First-principles data

Crystal & Symmetry & System & Method & Result \\
\hline
Al1 Ru7 & P$\bar{6}$m2, #187 & - & HSE & density of states N(E) averaged over approximately E$_{F}$ ± 0.2 eV 0.594 states/eV per atom \\
Al1 In1 Pd2 & P4/mmm, #123 & - & GGA-PBEsol & density of states N(E) averaged over approximately E$_{F}$ ± 0.2 eV 0.327 states/eV per atom; Voigt–Reuss–Hill shear modulus 45.90 GPa; Young's modulus (Voigt–Reuss–Hill average) 124.8 GPa; elastic constant C$_{11}$ 189.5 GPa; elastic constant C$_{12}$ 132.5 GPa; elastic constant C$_{13}$ 125.3 GPa \\
NbTi3C4 & Cmmm & - & SCAN+rVV10 & density of states N(E) averaged over approximately E$_{F}$ ± 0.2 eV 0.226 states/eV per atom \\
N3 Sc2 Zr1 & Immm, #71 & - & r2SCAN+SOC & density of states N(E) averaged over approximately E$_{F}$ ± 0.2 eV 0.187 states/eV per atom \\
Au & Fm-3m & -1.5% biaxial strain in the (111) plane & HSE & density of states N(E) averaged over approximately E$_{F}$ ± 0.2 eV 0.232 states/eV per atom; mean carrier speed at the Fermi energy 16.41 10⁵ m/s; mean in-plane normal stress in the tension-positive convention -2.779 GPa \\
As4 Hg2 Si1 Sn1 & I$\bar{4}$2m, #121 & - & TM & density of states N(E) averaged over approximately E$_{F}$ ± 0.2 eV 0.095 states/eV per atom \\
B1 Pd1 & Cmcm, #63 & - & r2SCAN+rVV10 & density of states N(E) averaged over approximately E$_{F}$ ± 0.2 eV 0.339 states/eV per atom; mean carrier speed at the Fermi energy 5.763 10⁵ m/s \\
HfTaSi2 & P4/mmm & - & GGA-PBEsol & density of states N(E) averaged over approximately E$_{F}$ ± 0.2 eV 0.601 states/eV per atom; mean carrier speed at the Fermi energy 5.291 10⁵ m/s; Drude plasma energy ħω_p averaged over directions 6.917 eV; ω$_{p}$ (basal plane) 6.970 eV; unscreened plasma frequency along c 6.810 eV; ρ$_{0λ}$ averaged over transport directions 7.342 10⁻¹⁶ Ω m² \\